DFT results

## perovskite CaHfO3, (111) film at 0% biaxial strain, space group P21/c, pseudocubic axes a ≤ b ≤ c, single domain at 0 K and fixed strain
DFT-PBEsol results
remark: not checked against measurements
lowest principal static k-value: 26.5
second-largest eigenvalue of the total (electronic + ionic) dielectric tensor: 28.5
maximum static dielectric eigenvalue ε_max: 43.1

## TiO2:Sc (rutile, 2 Sc_Ti + 1 V_O in 8 f.u.), single-domain (110) film held at +2% biaxial strain, 0 K, fixed cell, most favorable configuration found, Imm2 (No. 44), ideal rutile coordinate system with a ≤ b
DFT (LDA) results
remark: the same calculation in r2SCAN+rVV10 missed its lab check; functionals disagree on whether it's polar; for one orientation of the dopants; undoped rutile TiO2 comes out much too soft
lowest principal static k-value: 25.0
second-largest eigenvalue of the total (electronic + ionic) dielectric tensor: 55.7
maximum static dielectric eigenvalue ε_max: 176

## SrHfO3 crystallized in a perovskite lattice, coherent (111) film at -2% biaxial strain, one P21/c domain, pseudocubic axes a, b, c from shortest to longest, 0 K, strain held constant
DFT (LDA) results
remark: not checked against measurements
lowest principal static k-value: 23.0
second-largest eigenvalue of the total (electronic + ionic) dielectric tensor: 23.8
maximum static dielectric eigenvalue ε_max: 27.8

## perovskite SrTiO3 with 1 La for Sr and 1 Li for Sr in 4 formula units, lowest arrangement found, stress-free, space group Cm, pseudocubic axes a ≤ b ≤ c, single domain at 0 K and fixed strain
r2SCAN+rVV10 with PBEsol's Born charges and ε∞ results
remark: this method missed its lab check; the cell is polar, so this may be a frozen ferroelectric's response; omits the quantum motion that keeps real SrTiO3 non-polar
lowest principal static k-value: 33.9
second-largest eigenvalue of the total (electronic + ionic) dielectric tensor: 57.1
maximum static dielectric eigenvalue ε_max: 80.2

## rutile TiO2 with 1 Zr for Ti in 8 formula units, (101) film clamped to the lattice of SnO2, space group P1, the ideal rutile cell's axes, single domain at 0 K and fixed strain
DFT (LDA) results
remark: the same calculation in r2SCAN+rVV10 missed its lab check; for one orientation of the dopants; the cell is polar, so this may be a frozen ferroelectric's response; undoped rutile TiO2 comes out much too soft
lowest principal static k-value: 73.2
second-largest eigenvalue of the total (electronic + ionic) dielectric tensor: 133
maximum static dielectric eigenvalue ε_max: 184

## Si-doped rutile TiO2 (2 Si replacing Ti in 8 formula units), single quasi-random configuration, monoclinic Cm, ideal rutile axes a ≤ b, monodomain at 0 K, cell clamped at its zero-stress dimensions
r2SCAN+rVV10 with PBEsol's Born charges and ε∞ results
remark: this method missed its lab check; the cell is polar, so this may be a frozen ferroelectric's response; undoped rutile TiO2 comes out much too soft
lowest principal static k-value: 49.3
second-largest eigenvalue of the total (electronic + ionic) dielectric tensor: 61.7
maximum static dielectric eigenvalue ε_max: 110

## CaZrO3 crystallized in a perovskite lattice, coherent (111) film at -2% biaxial strain, one P21/c domain, pseudocubic axes a, b, c from shortest to longest, 0 K, strain held constant
r2SCAN+rVV10 with PBEsol's Born charges and ε∞ results
remark: not checked against measurements
lowest principal static k-value: 26.9
second-largest eigenvalue of the total (electronic + ionic) dielectric tensor: 27.3
maximum static dielectric eigenvalue ε_max: 42.0

## anatase TiO2 with 4 F for O and 1 Ti vacancy in 8 formula units, lowest arrangement found, stress-free, space group P2, the ideal anatase cell's axes a ≤ b, single domain at 0 K and fixed strain
DFT (LDA) results
remark: the same calculation in r2SCAN+rVV10 missed its lab check
lowest principal static k-value: 19.9
second-largest eigenvalue of the total (electronic + ionic) dielectric tensor: 43.4
maximum static dielectric eigenvalue ε_max: 51.8

## a (001) superlattice of perovskite SrTiO3 and CaHfO3, 1 and 1 cation planes in turn, stress-free, space group Pc, pseudocubic axes a ≤ b, single domain at 0 K and fixed strain
r2SCAN+rVV10 with PBEsol's Born charges and ε∞ results
remark: this method missed its lab check; the cell is polar, so this may be a frozen ferroelectric's response; omits the quantum motion that keeps real SrTiO3 non-polar
lowest principal static k-value: 30.6
second-largest eigenvalue of the total (electronic + ionic) dielectric tensor: 46.6
maximum static dielectric eigenvalue ε_max: 56.7

## Sn-alloyed SrTiO3 perovskite with 1 Sn on the Ti sublattice per 8 formula units, stress-free, space group R3, pseudocubic axes a ≤ b ≤ c, single domain at 0 K and fixed strain
DFT-PBEsol results
remark: the same calculation in r2SCAN+rVV10 missed its lab check; the cell is polar, so this may be a frozen ferroelectric's response; omits the quantum motion that keeps real SrTiO3 non-polar
lowest principal static k-value: 94.0
second-largest eigenvalue of the total (electronic + ionic) dielectric tensor: 129
maximum static dielectric eigenvalue ε_max: 129

## rutile TiO2 with 1 Al for Ti and 1 Cl for O in 16 formula units, lowest arrangement found, stress-free, space group Cm, the ideal rutile cell's axes a ≤ b, single domain at 0 K and fixed strain
DFT-PBEsol results
remark: the same calculation in r2SCAN+rVV10 missed its lab check; the rutile cell can't hold a distortion that may lower it; a very soft mode makes the permittivity uncertain along one axis; the cell is polar, so this may be a frozen ferroelectric's response; undoped rutile TiO2 comes out much too soft
lowest principal static k-value: 49.6
second-largest eigenvalue of the total (electronic + ionic) dielectric tensor: 174
maximum static dielectric eigenvalue ε_max: 473

## Sn-doped rutile TiO2 (1 Sn replacing Ti in 8 formula units), (101) layer strained to match RuO2 in plane, space group P-1, indexed on the ideal rutile cell, single domain, fixed lattice vectors, 0 K
DFT (LDA) results
remark: the same calculation in r2SCAN+rVV10 missed its lab check; functionals disagree on whether it's polar; for one orientation of the dopants; undoped rutile TiO2 comes out much too soft
lowest principal static k-value: 122
second-largest eigenvalue of the total (electronic + ionic) dielectric tensor: 130
maximum static dielectric eigenvalue ε_max: 360